[DFT-LDA] CsPbCoH6 in Cm (remark: doubtful): directionally averaged hole effective mass (harmonic mean) = 2.663 m_0
[r²SCAN] ZrTi2PdNi3P4 in Pm, +1.5% biaxial strain in the (001) plane: volume = 14.4 Å³ per atom